First-principles data

r²SCAN gives Li_i in antiferroelectric lead(II) zirconate (remark: this charge state isn't settled) a Bader charge of the Li atom (defect charge -1) of 0.87 e.
r2SCAN+rVV10 predicts that Li_i in In3AlAs4 (P-43m) (chemically ordered alloy) has a Bader charge of the Li atom (defect charge +1) of 0.87 e.